At the WC level, Cd3Zn2Te5 (Cm) shows a directional harmonic mean hole mass ⟨1/m_h*⟩⁻¹ of 0.170 m0.

According to BEEF-vdW, a (100) film of YPd2Ga (about 7 Å thick, with In for the outermost Ga) has a work function φ of 4.49 eV.